Simulation summary

Task: estimate the r2SCAN+SOC result for holes in HgCd3Te4 (P-4m2) (remark: The undoped crystal's own electrons and holes change the coefficient by 10 μV/K or more up to 10¹⁸ per cm³ at 600 K and up to 10¹⁹ at 900 K, and the second set's often at heavier doping and lower temperature too. Those values, of which some even have their sign reversed, hang on the gap, and on giving electrons and holes the same relaxation time. r2SCAN usually makes a gap too narrow. HSE06 gives these bands a gap of 0.84 eV).
Answer: maximum S²σ/τ at 900 K for abs(S) ≥ 100 μV/K 23 ×10¹⁰ W/(m K² s)

Q: What does r2SCAN+SOC give for p-type conduction in rhombohedral AlSnSe (#166) (remark: The undoped crystal's own electrons and holes change the coefficient by 10 μV/K or more up to 10²⁰ per cm³ at 300 K, up to 10²⁰ at 600 K and up to 10²¹ at 900 K, and the second set's often at heavier doping and lower temperature too. Those values, of which some even have their sign reversed, hang on the overlap, and on giving electrons and holes the same relaxation time. r2SCAN can close a real gap. HSE06 gives these bands no gap)?
A: The maximum PF/τ at room temperature is 0.23 ×10¹⁰ W/(m K² s) and the maximum PF/τ at 600 K is 0.86 ×10¹⁰ W/(m K² s).

Q: What does HSE06+SOC give for n-type carriers in monoclinic TlBe2F5 (#15)?
A: The maximum PF/τ at 900 K is 17 ×10¹⁰ W/(m K² s).

Q: What does r2SCAN+SOC give for p-type conduction in monoclinic bismuth(III) selenite (#14) (remark: The holes are so heavy that they may hop rather than move in bands, which the calculation assumes)?
A: The maximum PF/τ at room temperature is 3.4 ×10¹⁰ W/(m K² s), the maximum PF/τ at 600 K is 4.0 ×10¹⁰ W/(m K² s) and the maximum PF/τ at 900 K is 4.9 ×10¹⁰ W/(m K² s).

Q: What does HSE06+SOC give for p-type conduction in 4H-zinc monosulfide?
A: The maximum PF/τ at room temperature is 10 ×10¹⁰ W/(m K² s), the maximum PF/τ at 600 K is 29 ×10¹⁰ W/(m K² s) and the maximum PF/τ at 900 K is 49 ×10¹⁰ W/(m K² s).

Q: What does r2SCAN+SOC give for electrons in Cd5Te4Se (P3m1) (remark: The undoped crystal's own electrons and holes change the coefficient by 10 μV/K or more up to 10¹⁸ per cm³ at 900 K, and the second set's often at heavier doping and lower temperature too. Those values hang on the gap, and on giving electrons and holes the same relaxation time. r2SCAN usually makes a gap too narrow. HSE06 gives these bands a gap of 0.89 eV)?
A: The maximum PF/τ at room temperature is 1.1 ×10¹⁰ W/(m K² s), the maximum PF/τ at 600 K is 2.4 ×10¹⁰ W/(m K² s) and the maximum PF/τ at 900 K is 3.6 ×10¹⁰ W/(m K² s).

Q: What does HSE06+SOC give for n-type carriers in orthorhombic RbCdAuS2 (#54)?
A: The maximum S²σ/τ at room temperature for abs(S) ≥ 100 μV/K is 4.6 ×10¹⁰ W/(m K² s).

Q: What does r2SCAN+SOC give for holes in Ba2Sr2P2O (I4/mmm) (remark: The undoped crystal's own electrons and holes change the coefficient by 10 μV/K or more up to 10¹⁸ per cm³ at 900 K, and the second set's often at heavier doping and lower temperature too. Those values hang on the gap, and on giving electrons and holes the same relaxation time. r2SCAN usually makes a gap too narrow. HSE06 gives these bands a gap of 1.19 eV)?
A: The maximum PF/τ at room temperature is 7.3 ×10¹⁰ W/(m K² s).

Q: What does r2SCAN+SOC give for electrons in 57R-SiC (R3m)?
A: The maximum S²σ/τ at room temperature for abs(S) ≥ 100 μV/K is 4.3 ×10¹⁰ W/(m K² s) and the maximum S²σ/τ at 600 K for abs(S) ≥ 100 μV/K is 28 ×10¹⁰ W/(m K² s).

Task: estimate the r2SCAN+SOC result for p-type conduction in monoclinic CaNb2O3(PO4)2 (#15) (remark: The holes are so heavy that they may hop rather than move in bands, which the calculation assumes).
Answer: maximum PF/τ at 600 K 7.7 ×10¹⁰ W/(m K² s) and maximum PF/τ at 900 K 9.7 ×10¹⁰ W/(m K² s)

Q: What does HSE06+SOC give for p-type conduction in monoclinic Sr2SnO2Se2 (#12)?
A: The maximum PF/τ at room temperature is 22 ×10¹⁰ W/(m K² s), the maximum PF/τ at 600 K is 48 ×10¹⁰ W/(m K² s) and the maximum PF/τ at 900 K is 62 ×10¹⁰ W/(m K² s).

Q: What does HSE06+SOC give for electrons in La2SnO2S3 (Pnma)?
A: The maximum S²σ/τ at room temperature for abs(S) ≥ 100 μV/K is 2.7 ×10¹⁰ W/(m K² s).

Q: What does HSE06+SOC give for n-type carriers in orthorhombic ReP3 (#62)?
A: The maximum S²σ/τ at room temperature for abs(S) ≥ 100 μV/K is 5.3 ×10¹⁰ W/(m K² s).

Q: What does r2SCAN+SOC give for p-type conduction in monoclinic lithium metaplumbate (#15)?
A: The maximum PF/τ at room temperature is 40 ×10¹⁰ W/(m K² s) and the maximum PF/τ at 600 K is 50 ×10¹⁰ W/(m K² s).

Task: estimate the HSE06+SOC result for electrons in Bi8Te9 (R-3m).
Answer: maximum PF/τ at room temperature 5.8 ×10¹⁰ W/(m K² s)

Task: estimate the HSE06+SOC result for n-type carriers in monoclinic Bi10Mo3O24 (#5).
Answer: maximum PF/τ at 900 K 8.4 ×10¹⁰ W/(m K² s)

Q: What does HSE06+SOC give for electrons in LaYCu2O2S2 (P4mm)?
A: The maximum PF/τ at room temperature is 3.4 ×10¹⁰ W/(m K² s) and the maximum PF/τ at 600 K is 13 ×10¹⁰ W/(m K² s).

Task: estimate the HSE06+SOC result for p-type conduction in monoclinic ordered SnTe0.2S0.8 (#12).
Answer: maximum PF/τ at 900 K 47 ×10¹⁰ W/(m K² s)

Q: What does HSE06+SOC give for p-type conduction in rhombohedral ordered Bi2Te1.5Se1.5 (#160)?
A: The maximum PF/τ at room temperature is 7.5 ×10¹⁰ W/(m K² s), the maximum PF/τ at 600 K is 17 ×10¹⁰ W/(m K² s) and the maximum PF/τ at 900 K is 25 ×10¹⁰ W/(m K² s).

Task: estimate the r2SCAN+SOC result for p-type conduction in orthorhombic NH4CsF2 (#62) (remark: The holes are so heavy that they may hop rather than move in bands, which the calculation assumes).
Answer: maximum PF/τ at room temperature 6.7 ×10¹⁰ W/(m K² s), maximum PF/τ at 600 K 8.8 ×10¹⁰ W/(m K² s) and maximum PF/τ at 900 K 8.5 ×10¹⁰ W/(m K² s)

Task: estimate the HSE06+SOC result for electrons in Sr2Bi3 (Pnna).
Answer: maximum PF/τ at 600 K 1.8 ×10¹⁰ W/(m K² s)

Q: What does HSE06+SOC give for holes in LaTiSbO6 (P312) (remark: The holes are so heavy that they may hop rather than move in bands, which the calculation assumes)?
A: The maximum PF/τ at room temperature is 19 ×10¹⁰ W/(m K² s), the maximum PF/τ at 600 K is 26 ×10¹⁰ W/(m K² s) and the maximum PF/τ at 900 K is 29 ×10¹⁰ W/(m K² s).

Task: estimate the r2SCAN+SOC result for p-type conduction in monoclinic LaAgSnTe3 (#11) (remark: The undoped crystal's own electrons and holes change the coefficient by 10 μV/K or more up to 10¹⁸ per cm³ at 900 K, and the second set's often at heavier doping and lower temperature too. Those values hang on the gap, and on giving electrons and holes the same relaxation time. r2SCAN usually makes a gap too narrow. HSE06 gives these bands a gap of 1.11 eV).
Answer: maximum PF/τ at 900 K 15 ×10¹⁰ W/(m K² s)

Task: estimate the HSE06+SOC result for n-type carriers in γ-trigermanium tetranitride.
Answer: maximum PF/τ at room temperature 7.7 ×10¹⁰ W/(m K² s), maximum PF/τ at 600 K 23 ×10¹⁰ W/(m K² s) and maximum PF/τ at 900 K 46 ×10¹⁰ W/(m K² s)